Relaxed structures from a DFT study of these cases:
- an O vacancy with added H near the interface of Al2O3 on Ge(001)
- an O vacancy near the interface of Al2O3 on Ge(001)

They can include metastable forms and reference structures, such as a clean host or a free molecule. Learned potentials proposed many of the starting structures, and made any amorphous part.

A periodic cell (Al52Ge96H5O89, charge -1), relaxed in r2SCAN:
242
Lattice="11.3521 0 0 0 11.3521 0 0.9681 0.4424 29.8057" pbc="T T T"
O 8.518 8.763 0.079
Ge 5.038 10.574 0.439
Ge 2.068 1.961 0.512
Ge 4.406 4.233 0.478
Ge 7.491 1.423 0.703
Ge 10.6 4.88 0.742
Ge 1.079 6.543 0.819
Ge 7.466 7.454 0.844
Ge 9.882 9.718 0.882
Ge 3.362 0.321 1.89
Ge 5.986 2.94 1.916
Ge 0.307 3.031 1.916
Ge 3.088 5.742 1.953
Ge 5.843 8.805 1.997
Ge 8.858 5.858 2.107
Ge 0.247 8.476 2.073
Ge 8.782 0.066 2.204
Ge 1.767 10.121 3.221
Ge 4.478 7.251 3.338
Ge 10.301 1.552 3.392
Ge 7.352 4.408 3.372
Ge 4.651 1.595 3.498
Ge 1.776 4.303 3.461
Ge 10.202 7.232 3.627
Ge 7.353 9.999 3.556
Ge 0.381 0.133 4.777
Ge 8.819 2.972 4.784
Ge 5.947 5.85 4.783
Ge 3.096 8.68 4.766
Ge 5.998 0.131 4.914
Ge 3.18 2.945 4.902
Ge 0.333 5.745 4.871
Ge 8.788 8.644 4.984
Ge 1.716 7.239 6.245
Ge 4.536 10.048 6.241
Ge 1.756 1.515 6.279
Ge 7.44 1.56 6.279
Ge 4.576 4.422 6.259
Ge 10.238 4.352 6.255
Ge 7.358 7.192 6.305
Ge 10.275 10.104 6.256
Ge 8.867 0.151 7.699
Ge 0.311 2.945 7.668
Ge 5.997 2.985 7.67
Ge 3.147 5.824 7.673
Ge 8.819 5.77 7.669
Ge 0.296 8.644 7.673
Ge 5.949 8.644 7.678
Ge 3.163 11.452 7.687
Ge 4.582 1.539 9.095
Ge 10.28 1.557 9.125
Ge 1.734 4.373 9.096
Ge 7.428 4.365 9.1
Ge 4.55 7.233 9.101
Ge 10.228 7.198 9.092
Ge 1.732 10.052 9.078
Ge 7.404 10.058 9.081
Ge 3.136 2.922 10.525
Ge 8.839 2.957 10.524
Ge 5.992 5.801 10.464
Ge 11.662 5.792 10.527
Ge 3.112 8.632 10.497
Ge 8.803 8.616 10.506
Ge 0.381 11.502 10.503
Ge 6.024 11.495 10.525
Ge 10.28 10.072 11.821
Ge 4.593 4.382 11.858
Ge 7.368 7.181 11.944
Ge 4.503 10.091 11.867
Ge 1.754 1.511 12.04
Ge 7.45 1.559 11.976
Ge 10.284 4.324 11.959
Ge 1.715 7.239 11.952
Ge 5.951 2.972 13.337
Ge 3.099 5.695 13.264
Ge 8.84 5.754 13.337
Ge 5.867 8.643 13.259
Ge 11.656 8.746 13.325
Ge 8.988 11.479 13.306
Ge 11.653 2.913 13.475
Ge 3.244 11.464 13.462
Ge 7.401 10.051 14.511
Ge 4.461 7.157 14.688
Ge 10.206 7.298 14.672
Ge 1.94 4.196 14.823
Ge 7.525 4.226 14.803
Ge 4.494 1.742 14.899
Ge 1.619 10.175 14.884
Ge 10.473 1.287 15.004
Ge 6.596 0.642 15.671
Ge 11.79 5.856 15.771
Ge 6.278 6.021 15.914
Ge 8.557 8.561 15.997
Ge 8.496 2.271 16.086
Ge 2.75 8.35 16.086
H 3.012 3.631 16.617
O 7.388 7.257 16.685
Ge 0.978 0.462 16.789
O 1.466 7.081 16.84
H 11.034 5.239 16.981
H 6.297 11.491 17.128
O 3.522 9.11 17.446
O 9.054 9.465 17.379
O 3.244 3.588 17.601
Ge 4.665 1.37 17.703
O 5.79 2.987 17.688
O 5.703 5.82 17.669
O 8.66 2.467 17.934
O 11.673 10.797 18.074
Al 4.838 4.37 18.222
O 6.411 9.186 18.253
Al 6.572 7.361 18.497
Al 0.959 6.77 18.574
Al 1.768 3.352 18.66
Al 4.699 9.124 18.669
Al 7.067 2.444 18.919
O 1.738 5.181 18.912
O 11.398 3.113 18.973
Al 8.373 9.324 18.986
O 5.866 1.127 19.21
O 10.717 6.195 19.348
O 8.1 7.544 19.386
O 1.304 8.246 19.35
Al 11.711 9.704 19.422
Al 9.862 2.21 19.512
O 5.005 7.634 19.564
O 4.415 4.716 19.847
O 10.058 9.112 19.847
O 4.421 10.37 19.912
O 6.875 3.779 20.08
Al 11.115 4.61 20.117
O 7.744 10.56 20.096
O 8.182 1.74 20.155
Al 6.063 11.09 20.234
O 2.496 3.048 20.252
Al 9.752 7.408 20.344
Al 2.734 4.945 20.444
O 10.309 0.702 20.575
O 9.698 3.71 20.647
O 1.362 10.673 20.725
Al 3.086 10.469 21.106
Al 5.66 4.425 21.2
O 2.997 6.54 21.202
O 1.029 4.975 21.331
Al 4.543 7.514 21.293
Al 8.589 11.666 21.316
Al 8.149 3.179 21.374
Al 11.645 0.43 21.668
O 5.651 6.133 21.692
O 11.133 7.372 21.742
O 8.752 6.96 21.832
Al 2.71 2.4 21.907
Al 1.376 6.645 21.947
O 3.436 0.664 22.013
O 3.516 8.996 22.019
O 6.206 11.471 21.969
O 4.53 3.335 22.082
O 6.239 8.511 22.114
O 0.966 1.901 22.328
Al 7.061 6.961 22.315
O 7.238 4.268 22.443
O 8.596 1.749 22.463
O 8.499 10.37 22.691
Al 4.888 0.59 23.069
Al 10.008 7.107 23.08
Al 6.759 9.873 23.125
O 11.261 10.903 23.171
O 2.556 3.262 23.522
O 1.671 6.748 23.616
Al 4.279 3.477 23.844
Al 3.836 9.07 23.782
O 5.097 10.378 23.885
O 7.377 6.466 23.994
Al 9.746 10.273 24.002
Al 0.865 2.698 24.06
Al 8.798 1.872 24.171
Al 7.102 4.599 24.168
O 9.973 8.468 24.192
O 4.819 1.835 24.305
O 10.351 5.792 24.252
O 10.257 2.89 24.384
O 4.431 7.597 24.38
O 7.345 2.768 24.64
O 5.283 4.788 24.556
O 2.568 10.025 24.646
Al 1.029 10.924 24.582
Al 12.096 5.934 24.743
O 7.135 9.144 24.848
O 9.002 11.636 24.969
O 1.297 1.246 25.066
O 0.833 4.241 25.184
Al 9.917 4.382 25.391
Al 7.636 7.496 25.401
Al 4.894 6.359 25.457
O 11.18 10.082 25.587
O 8.145 4.721 25.72
Al 10.701 8.265 25.96
Al 5.16 1.486 26.057
O 6.564 0.4 26.183
O 11.995 6.983 26.164
Al 6.416 9.998 26.291
O 3.711 0.584 26.449
Al 7.286 3.25 26.391
O 9.035 7.659 26.438
Al 3.236 10.15 26.376
O 6.329 6.906 26.486
O 2.754 3.104 26.637
O 3.762 5.885 26.726
Al 8.384 11.72 26.728
Al 2.119 1.448 26.78
O 5.613 3.002 26.832
O 8.457 2.164 27.04
Al 0.902 3.838 26.966
O 10.437 4.036 27.046
O 2.754 8.503 26.956
O 4.872 9.605 26.956
O 1.684 10.97 27.224
Al 2.134 6.831 27.28
O 7.919 9.99 27.325
O 11.938 2.173 27.514
Al 11.256 10.586 27.45
O 9.985 0.41 27.552
Al 3.473 4.34 27.606
O 10.711 8.921 27.669
Al 10.133 2.28 27.799
O 1.774 5.084 27.863
Al 8.977 8.694 27.977
Al 6.395 6.831 28.294
Al 3.87 8.609 28.438
O 6.25 5.187 28.866
O 7.993 7.475 28.91
H 5.565 10.519 28.894
O 2.626 1.363 28.965
O 2.536 7.332 28.974
Al 2.127 11.047 29
O 5.236 7.788 29.074
H 10.989 5.063 29.171
O 11.761 10.816 29.307
O 3.961 3.774 29.353
O 3.291 9.925 29.443
O 9.662 2.584 29.482
O 7.339 0.742 29.673

A periodic cell (Al52Ge96H5O89, charge -1), relaxed in r2SCAN:
242
Lattice="11.3521 0 0 0 11.3521 0 0.9681 0.4424 29.8057" pbc="T T T"
O 8.51 8.772 0.083
Ge 5.04 10.57 0.44
Ge 2.071 1.969 0.51
Ge 4.409 4.239 0.477
Ge 7.488 1.425 0.698
Ge 10.603 4.876 0.741
Ge 1.08 6.541 0.819
Ge 7.464 7.454 0.845
Ge 9.88 9.72 0.886
Ge 3.36 0.316 1.886
Ge 5.983 2.935 1.915
Ge 0.307 3.027 1.917
Ge 3.086 5.737 1.956
Ge 5.841 8.8 2.002
Ge 8.855 5.851 2.103
Ge 0.243 8.469 2.074
Ge 8.778 0.065 2.203
Ge 1.767 10.108 3.22
Ge 4.479 7.24 3.342
Ge 10.302 1.541 3.392
Ge 7.352 4.397 3.372
Ge 4.649 1.585 3.499
Ge 1.775 4.293 3.464
Ge 10.201 7.219 3.628
Ge 7.354 9.991 3.558
Ge 0.378 0.114 4.776
Ge 8.817 2.956 4.785
Ge 5.944 5.833 4.785
Ge 3.093 8.663 4.768
Ge 5.995 0.116 4.917
Ge 3.175 2.928 4.905
Ge 0.329 5.729 4.875
Ge 8.785 8.628 4.986
Ge 4.535 10.025 6.244
Ge 1.752 1.49 6.28
Ge 7.441 1.54 6.282
Ge 10.237 4.328 6.259
Ge 4.574 4.402 6.262
Ge 1.718 7.216 6.25
Ge 7.357 7.17 6.306
Ge 10.275 10.083 6.259
Ge 8.864 0.124 7.704
Ge 0.305 2.912 7.672
Ge 5.994 2.961 7.672
Ge 8.813 5.74 7.671
Ge 3.145 5.798 7.683
Ge 0.294 8.618 7.676
Ge 5.944 8.615 7.682
Ge 3.16 11.425 7.687
Ge 4.581 1.508 9.093
Ge 10.277 1.523 9.138
Ge 1.733 4.331 9.098
Ge 7.423 4.334 9.107
Ge 4.555 7.2 9.115
Ge 10.23 7.161 9.089
Ge 1.737 10.019 9.082
Ge 7.401 10.025 9.084
Ge 3.14 2.884 10.532
Ge 8.826 2.92 10.534
Ge 11.657 5.743 10.521
Ge 5.991 5.761 10.485
Ge 3.111 8.597 10.51
Ge 8.797 8.571 10.499
Ge 0.388 11.463 10.51
Ge 6.016 11.462 10.525
Ge 10.274 10.025 11.805
Ge 4.578 4.347 11.883
Ge 1.722 7.171 11.943
Ge 4.508 10.057 11.882
Ge 7.431 1.518 11.986
Ge 10.274 4.284 11.962
Ge 7.37 7.146 11.959
Ge 1.75 1.484 12.052
Ge 3.069 5.627 13.304
Ge 5.877 8.61 13.275
Ge 11.629 8.644 13.284
Ge 8.976 11.423 13.282
Ge 5.943 2.942 13.364
Ge 8.837 5.705 13.356
Ge 11.666 2.901 13.481
Ge 3.233 11.417 13.479
Ge 7.431 9.997 14.523
Ge 4.492 7.09 14.69
Ge 10.247 7.205 14.703
Ge 7.533 4.171 14.828
Ge 1.633 10.014 14.813
Ge 10.478 1.222 14.942
Ge 4.579 1.61 14.928
Ge 2.029 4.042 14.904
Ge 6.628 0.52 15.779
Ge 11.85 5.738 15.789
Ge 8.494 2.177 16.043
Ge 6.299 5.974 15.952
Ge 8.594 8.498 15.999
Ge 2.797 8.273 16.103
Ge 1.012 0.267 16.63
O 7.43 7.201 16.71
O 1.512 6.983 16.887
H 11.042 5.191 17.014
H 6.419 11.46 17.241
O 9.055 9.44 17.37
Ge 4.294 1.749 17.537
O 3.503 9.098 17.46
O 5.769 3.104 17.626
H 11.582 2.054 17.675
O 3.269 3.533 17.737
O 5.657 5.877 17.697
O 8.656 2.415 17.893
O 11.681 10.732 18.004
Al 4.773 4.427 18.244
O 6.408 9.181 18.188
O 11.535 2.55 18.535
Al 6.554 7.376 18.497
Al 0.872 6.8 18.566
Al 1.841 3.32 18.709
Al 4.711 9.174 18.661
Al 6.992 2.48 18.875
Al 8.283 9.389 18.945
O 1.423 5.068 19.076
O 5.754 1.294 19.274
Al 9.84 2.117 19.398
O 10.628 6.328 19.387
O 8.053 7.619 19.426
O 1.257 8.247 19.371
Al 11.683 9.731 19.411
O 5.008 7.688 19.576
O 4.35 4.758 19.889
O 10.006 9.22 19.85
O 4.417 10.404 19.914
O 6.922 3.867 20.036
O 8.181 1.801 20.124
O 7.666 10.642 20.05
Al 5.998 11.254 20.225
Al 11.162 4.897 20.275
O 2.356 3.111 20.385
O 9.913 3.666 20.434
Al 9.683 7.548 20.363
O 10.294 0.687 20.535
Al 2.692 4.96 20.579
O 1.351 10.702 20.709
Al 3.078 10.492 21.094
Al 5.673 4.449 21.169
O 2.996 6.599 21.216
Al 8.558 0.347 21.289
Al 8.236 3.238 21.289
Al 4.572 7.558 21.301
O 1.015 5.12 21.527
Al 11.615 0.438 21.664
O 5.661 6.146 21.69
O 8.762 7.002 21.844
O 11.131 7.494 21.758
O 3.43 0.676 22.026
Al 2.686 2.374 21.965
Al 1.408 6.842 21.995
O 3.49 9.022 22.024
O 6.211 11.519 21.988
O 4.569 3.36 22.088
O 6.224 8.522 22.117
Al 7.066 6.979 22.314
O 8.676 1.811 22.412
O 0.945 1.892 22.368
O 7.369 4.332 22.399
O 8.486 10.401 22.663
Al 4.885 0.609 23.083
Al 10.015 7.166 23.092
Al 6.744 9.9 23.108
O 11.252 10.908 23.168
O 2.569 3.279 23.532
O 1.664 6.927 23.671
Al 4.304 3.497 23.843
Al 3.816 9.085 23.789
O 5.085 10.389 23.879
O 7.387 6.5 23.991
Al 9.726 10.304 23.987
Al 8.816 1.915 24.133
Al 0.861 2.725 24.081
Al 7.139 4.629 24.129
O 10.373 5.835 24.236
O 9.944 8.509 24.209
O 4.813 1.852 24.314
O 10.274 2.932 24.379
O 4.438 7.612 24.367
O 5.315 4.812 24.532
O 7.352 2.797 24.593
Al 1.02 10.949 24.587
Al 12.114 5.993 24.738
O 2.562 10.054 24.654
O 7.136 9.177 24.837
O 9 11.678 24.941
O 1.292 1.27 25.079
O 0.852 4.293 25.176
Al 9.934 4.426 25.384
Al 4.91 6.378 25.447
Al 7.641 7.532 25.397
O 11.178 10.108 25.595
O 8.162 4.741 25.691
Al 10.697 8.297 25.973
Al 5.155 1.507 26.064
O 6.564 0.427 26.173
O 11.984 7.005 26.185
Al 6.416 10.025 26.284
Al 7.29 3.274 26.351
O 9.033 7.68 26.444
Al 3.232 10.175 26.382
O 3.709 0.607 26.46
O 6.336 6.929 26.48
O 2.756 3.126 26.638
Al 8.387 0.399 26.707
O 3.767 5.902 26.709
Al 2.118 1.472 26.8
O 5.621 3.032 26.811
O 4.872 9.629 26.948
O 8.462 2.196 27.009
Al 0.91 3.871 26.963
O 10.445 4.071 27.037
O 2.755 8.523 26.957
O 1.68 10.991 27.231
Al 2.135 6.854 27.283
O 7.924 10.018 27.312
O 9.984 0.442 27.538
O 11.936 2.208 27.516
Al 11.251 10.613 27.454
Al 3.481 4.363 27.604
O 10.704 8.951 27.678
Al 10.13 2.312 27.789
O 1.785 5.109 27.865
Al 8.97 8.719 27.982
Al 6.394 6.847 28.289
Al 3.868 8.628 28.44
O 6.243 5.203 28.862
O 7.988 7.491 28.907
H 5.576 10.509 28.896
O 2.619 1.379 28.957
O 2.537 7.351 28.976
Al 2.121 11.063 29.006
O 5.235 7.806 29.067
H 10.997 5.056 29.169
O 3.965 3.781 29.347
O 11.754 10.837 29.313
O 3.29 9.945 29.442
O 9.646 2.601 29.471
O 7.337 0.743 29.669

A periodic cell (Al52Ge96H5O89, charge -1), relaxed in r2SCAN:
242
Lattice="11.3521 0 0 0 11.3521 0 0.9681 0.4424 29.8057" pbc="T T T"
O 8.513 8.763 0.073
Ge 5.033 10.566 0.449
Ge 2.063 1.958 0.52
Ge 4.401 4.236 0.481
Ge 7.482 1.417 0.715
Ge 10.6 4.879 0.757
Ge 1.077 6.545 0.824
Ge 7.466 7.452 0.839
Ge 9.873 9.716 0.885
Ge 3.361 0.32 1.897
Ge 5.982 2.942 1.922
Ge 0.307 3.03 1.929
Ge 3.087 5.745 1.96
Ge 5.847 8.8 2.005
Ge 8.856 5.861 2.115
Ge 0.244 8.479 2.077
Ge 8.782 0.066 2.213
Ge 1.767 10.121 3.229
Ge 4.482 7.25 3.347
Ge 10.302 1.551 3.402
Ge 7.352 4.409 3.38
Ge 4.652 1.595 3.506
Ge 1.778 4.303 3.47
Ge 10.204 7.234 3.635
Ge 7.357 9.996 3.566
Ge 0.385 0.135 4.789
Ge 8.823 2.975 4.793
Ge 5.951 5.851 4.793
Ge 3.101 8.682 4.774
Ge 6.004 0.133 4.922
Ge 3.184 2.946 4.912
Ge 0.337 5.748 4.88
Ge 8.794 8.645 4.996
Ge 1.763 1.516 6.292
Ge 7.447 1.562 6.288
Ge 4.581 4.425 6.269
Ge 10.244 4.355 6.266
Ge 1.723 7.242 6.254
Ge 7.365 7.192 6.317
Ge 4.544 10.05 6.251
Ge 10.282 10.106 6.268
Ge 8.876 0.155 7.711
Ge 0.321 2.95 7.68
Ge 6.007 2.991 7.678
Ge 3.155 5.83 7.684
Ge 8.828 5.772 7.683
Ge 0.308 8.65 7.685
Ge 5.959 8.648 7.69
Ge 3.174 11.454 7.699
Ge 4.596 1.544 9.103
Ge 10.294 1.558 9.137
Ge 1.744 4.38 9.111
Ge 7.436 4.367 9.114
Ge 4.562 7.236 9.114
Ge 10.243 7.203 9.102
Ge 1.75 10.051 9.095
Ge 7.416 10.061 9.095
Ge 0.404 0.156 10.515
Ge 3.154 2.929 10.534
Ge 8.853 2.959 10.534
Ge 6.005 5.808 10.479
Ge 11.676 5.803 10.543
Ge 3.129 8.631 10.522
Ge 8.821 8.622 10.517
Ge 6.037 11.503 10.537
Ge 10.3 10.081 11.83
Ge 4.596 4.396 11.875
Ge 4.525 10.098 11.887
Ge 7.474 1.554 11.991
Ge 10.292 4.332 11.962
Ge 1.735 7.237 11.983
Ge 7.382 7.194 11.954
Ge 1.765 1.535 12.052
Ge 5.996 3.006 13.33
Ge 3.097 5.673 13.314
Ge 8.851 5.758 13.34
Ge 5.904 8.665 13.281
Ge 11.676 8.759 13.341
Ge 9.015 11.477 13.325
Ge 11.682 2.952 13.484
Ge 3.243 11.465 13.471
Ge 7.457 10.042 14.552
Ge 4.491 7.167 14.681
Ge 10.245 7.279 14.67
Ge 4.64 1.65 14.847
Ge 7.554 4.226 14.821
Ge 2.017 4.106 14.913
Ge 1.644 10.187 14.916
Ge 10.496 1.325 14.996
Ge 11.85 5.827 15.737
Ge 6.672 0.583 15.788
Ge 6.293 6.015 15.911
Ge 8.607 8.523 16.017
Ge 8.512 2.262 16.092
Ge 2.798 8.364 16.087
O 7.441 7.209 16.687
Ge 0.972 0.5 16.786
O 1.498 7.096 16.787
H 11.079 5.29 16.988
H 6.41 11.539 17.256
Ge 4.296 1.698 17.376
O 9.092 9.418 17.411
O 3.541 9.097 17.473
O 5.84 3.028 17.578
O 3.366 3.42 17.686
O 5.684 5.845 17.663
O 8.66 2.468 17.935
O 11.632 10.878 18.089
Al 4.858 4.359 18.181
O 6.448 9.147 18.196
Al 1.754 3.372 18.41
Al 0.938 6.777 18.495
Al 6.579 7.338 18.482
Al 4.751 9.158 18.666
O 1.808 5.182 18.783
Al 6.972 2.444 18.91
O 11.435 3.125 18.961
Al 8.305 9.334 18.983
O 10.737 6.174 19.334
O 1.226 8.262 19.272
O 5.671 1.363 19.432
O 8.095 7.534 19.392
Al 11.66 9.731 19.397
Al 9.833 2.209 19.466
O 5.036 7.657 19.567
O 4.411 4.676 19.835
H 3.489 2.632 19.884
O 10.018 9.132 19.887
O 4.43 10.377 19.924
O 8.156 1.754 20.131
O 6.886 3.837 20.053
Al 11.118 4.584 20.086
O 7.652 10.608 20.06
O 2.577 2.848 20.161
Al 2.766 5.077 20.314
Al 9.74 7.403 20.321
Al 5.99 11.259 20.254
O 10.292 0.709 20.552
O 9.709 3.701 20.635
O 1.35 10.677 20.716
O 2.988 6.622 21.128
Al 3.078 10.475 21.095
Al 5.659 4.421 21.204
O 1.141 4.905 21.217
Al 8.568 0.318 21.281
Al 8.136 3.182 21.338
Al 4.574 7.567 21.292
Al 11.628 0.438 21.648
O 5.626 6.131 21.693
O 11.143 7.279 21.735
O 8.744 6.956 21.822
Al 1.395 6.591 21.932
O 3.416 0.664 22.045
Al 2.687 2.389 22
O 3.513 9.017 22.032
O 6.189 11.46 22.025
O 4.454 3.36 22.08
O 6.214 8.497 22.123
O 0.944 1.928 22.312
Al 7.051 6.951 22.306
O 8.586 1.75 22.439
O 7.201 4.241 22.435
O 8.492 10.361 22.654
Al 4.866 0.573 23.109
Al 9.996 7.083 23.069
Al 6.745 9.882 23.103
O 11.253 10.918 23.16
O 2.527 3.247 23.584
O 1.719 6.61 23.592
Al 3.825 9.071 23.792
Al 4.257 3.488 23.864
O 5.084 10.367 23.927
O 7.376 6.451 23.983
Al 9.731 10.266 23.969
Al 8.778 1.86 24.148
Al 0.821 2.688 24.092
Al 7.091 4.588 24.165
O 10.344 5.777 24.247
O 9.987 8.461 24.161
O 4.803 1.846 24.312
O 10.24 2.875 24.381
O 4.409 7.593 24.388
O 7.335 2.761 24.633
O 5.273 4.789 24.559
O 2.549 10.019 24.649
Al 1.012 10.918 24.58
Al 12.087 5.912 24.745
O 7.134 9.138 24.826
O 8.985 11.623 24.945
O 1.274 1.236 25.073
O 12.142 4.225 25.209
Al 9.909 4.369 25.399
Al 7.624 7.491 25.388
Al 4.879 6.358 25.464
O 11.168 10.075 25.581
O 8.137 4.711 25.715
Al 10.693 8.266 25.943
Al 5.151 1.483 26.064
O 11.997 6.991 26.138
O 6.552 0.394 26.169
Al 6.4 9.991 26.266
O 3.697 0.587 26.447
Al 7.28 3.239 26.387
O 9.029 7.657 26.415
Al 3.223 10.151 26.378
O 6.322 6.903 26.479
O 2.733 3.106 26.656
O 3.746 5.884 26.731
Al 8.375 11.707 26.71
Al 2.105 1.446 26.792
O 5.61 2.997 26.832
O 4.861 9.604 26.949
O 8.446 2.148 27.033
Al 0.876 3.833 26.991
O 2.741 8.505 26.959
O 10.411 4.024 27.061
O 1.674 10.968 27.226
Al 2.122 6.837 27.281
O 7.906 9.98 27.305
Al 11.248 10.575 27.45
O 11.921 2.164 27.524
O 9.973 11.748 27.54
Al 3.446 4.348 27.622
O 10.703 8.909 27.66
Al 10.114 2.264 27.804
O 1.748 5.094 27.865
Al 8.968 8.689 27.963
Al 6.391 6.829 28.291
Al 3.864 8.609 28.438
O 6.243 5.186 28.866
O 7.991 7.471 28.902
H 5.565 10.508 28.904
O 2.614 1.361 28.97
O 2.532 7.329 28.976
Al 2.116 11.045 29.005
O 5.233 7.789 29.067
H 10.983 5.054 29.19
O 11.75 10.808 29.304
O 3.947 3.779 29.357
O 3.284 9.925 29.44
O 9.65 2.568 29.485
O 7.333 0.736 29.684
